First-principles data

[DD-PBE0 on HSE06 geometries] alpha-quartz SiO2 in P3221, trigonal, interstitial fluorine neighboring silicon-site arsenic, charge +1, spin 1/2, about C1 symmetry, nucleus: F with 1 O at 1.93 Å, part of the defect and with the most spin: ¹⁹F isotropic hyperfine interaction A_iso = 703 MHz, anisotropic hf coupling A_aniso of ¹⁹F (A∥ = A_iso + 2A_aniso) = 1085 MHz, atomic spin population (Voronoi partitioning) = 0.576 electrons
[DD-PBE0 on HSE06 geometries] bixbyite In2O3, indium monovacancy neighboring oxygen-site fluorine, charge -1, spin 1/2, on the In site with 6 O at a mean 2.19 Å, about C1 symmetry, nucleus: F with 3 In at 2.21 to 2.31 Å, part of the defect, 4.61 Å from the atom with the most spin (remark: this charge is never the stable one): ¹⁹F isotropic hyperfine interaction A_iso = -0.40 MHz, anisotropic hf coupling A_aniso of ¹⁹F (A∥ = A_iso + 2A_aniso) = 0.71 MHz, atomic spin population (Voronoi partitioning) = 0.000 electrons
[DD-PBE0 on HSE06 geometries] baddeleyite (ZrO2), oxygen-site fluorine, charge 0, spin 1/2, on the O site with 3 Zr at a mean 2.09 Å, about C1 symmetry, nucleus: F with 3 Zr at 2.19 to 2.28 Å and 1 O at 2.49 Å, part of the defect, 2.22 Å from the atom with the most spin: ¹⁹F isotropic hyperfine interaction A_iso = 5.91 MHz, anisotropic hf coupling A_aniso of ¹⁹F (A∥ = A_iso + 2A_aniso) = 6.51 MHz, atomic spin population (Voronoi partitioning) = 0.011 electrons
[HSE] α-Al2O3, aluminum monovacancy neighboring oxygen-site fluorine, charge 0, spin 1, about C1 symmetry, nucleus: F with 3 Al at 1.85 to 2.06 Å, part of the defect, 3.1 Å from the atom with the most spin (remark: in a test radical the isotropic part was over 25% off the all-electron value): ¹⁹F isotropic hyperfine interaction A_iso = -0.17 MHz, anisotropic hf coupling A_aniso of ¹⁹F (A∥ = A_iso + 2A_aniso) = 3.08 MHz
[r2SCAN on HSE06 geometries] GaN, interstitial fluorine neighboring a gallium monovacancy, charge +1, spin 3/2, about C3v symmetry, nucleus: F with 1 N at 1.46 Å, part of the defect, 2.58 Å from the atom with the most spin (remark: a state with opposed spins is lower; the ground state is unsure; in a test radical the isotropic part was over 25% off the all-electron value): ¹⁹F isotropic hyperfine interaction A_iso = 179 MHz, anisotropic hf coupling A_aniso of ¹⁹F (A∥ = A_iso + 2A_aniso) = -13.3 MHz
[PBEsol on HSE06 geometries] diamond cubic Si in Fd-3m, Sn on Si's site next to interstitial F, charge 0, spin 1/2, about Cs symmetry, nucleus: F with 1 Si at 1.66 Å and 1 Sn at 2.20 Å, part of the defect, 2.2 Å from the atom with the most spin (remark: this charge is never the stable one; probably depends on the cell's size; in a test radical the isotropic part was over 25% off the all-electron value): ¹⁹F isotropic hyperfine interaction A_iso = 157 MHz, anisotropic hf coupling A_aniso of ¹⁹F (A∥ = A_iso + 2A_aniso) = 5.73 MHz
[HSE] InGaZnO4 in P2/m, monoclinic, oxygen-site nitrogen neighboring oxygen-site fluorine, Ga and Zn ordered in rows, charge +1, spin 1/2, on the O site with 2 Ga and 2 Zn at a mean 2.03 Å and the O site with 3 In and 1 Zn at a mean 2.12 Å, about Cs symmetry, nucleus: F with 1 Zn at 2.20 Å and 3 In at 2.29 to 2.30 Å, part of the defect, 2.86 Å from the atom with the most spin (remark: in a test radical the isotropic part was over 25% off the all-electron value): ¹⁹F isotropic hyperfine interaction A_iso = 18.6 MHz, anisotropic hf coupling A_aniso of ¹⁹F (A∥ = A_iso + 2A_aniso) = 13.7 MHz
[PBEsol on HSE06 geometries] 4H-SiC, silicon monovacancy neighboring carbon-site fluorine, 4H polytype, charge +2, spin 3/2, on the hexagonal site of Si and the quasi-cubic site of C, about Cs symmetry, nucleus: F with 2 Si at 1.89 to 1.90 Å, part of the defect, 3.29 Å from the atom with the most spin (remark: a state with opposed spins is lower; not HSE06's ground state; in a test radical the isotropic part was over 25% off the all-electron value): ¹⁹F isotropic hyperfine interaction A_iso = 1.91 MHz, anisotropic hf coupling A_aniso of ¹⁹F (A∥ = A_iso + 2A_aniso) = 4.44 MHz